formula	symmetry	case	functional	remark	result
YbRu2P2	I4/mmm	neutral Yb vacancy, 25-atom cell	DFT-r2SCAN	doubtful	density of states within about 0.4 eV of the Fermi level 1.650 states/eV per atom
(110)-oriented tetragonal As1 Ca1 Cu1 surface	I4₁md, #109	5.8 Å thick film	DFT (LDA)	-	computed smallest direct gap 0.793 eV
(10-10)-oriented trigonal Al5 N6 Sc1 surface	P31m, #157	14.3 Å thick film	r²SCAN+D3(BJ)	-	computed smallest direct gap 3.661 eV
gamma-Mg₂SiO₄	-	iridium atom occupying a silicon lattice site, sublattice concentration 1/4	DFT-PBEsol	-	substitution energy 9.87 eV
Au1 Ca1 Zn2	-	(010) film, ~10 Å thick, indexed on the ordered crystal's axes	DFT-PBEsol	-	work function 2.90 eV
monoclinic ordered Cd₀.₇₅Hg₀.₂₅SnTe₂	C2/m, #12	lead atom occupying a tin lattice site (site 1 of 2), sublattice concentration 1/8	DFT-r2SCAN	-	lattice constant a 15.14 Å; lattice constant b 8.863 Å; lattice constant c 7.667 Å; mean distance from the doped site to its 6 nearest neighbours 3.202 Å; change in volume per atom 0.575 %
monoclinic I6 Mn2 Pb1	C2/m, #12	sheet, 2-layer	rVV10	-	ionization potential 5.68 eV
wolframite-type ScNbO4	P2/c	Hf substituting for Sc, 1 in 4	DFT (LDA)	-	net spin moment of the cell 0.949 μB; largest spin moment on one atom 0.432 μB